Computed values

[ωB97X-D3(BJ)] vapor-phase conversion of Co(CO)2(NO) into CoHCl(CO)2(NO) via HCl oxidative addition (remark: spin-contaminated; the path may end in a higher isomer of the product): Cl···H separation in the product after cleavage of this bond = 3.71 Å, Mayer bond order (MBO) of the cleaved Cl–H bond in the product = 0.03, new Co–Cl bond length in the product = 2.25 Å, product Mayer bond order for the newly created Co–Cl bond = 0.86, new Co–H bond length in the product = 1.47 Å, product Mayer bond order for the newly created Co–H bond = 0.81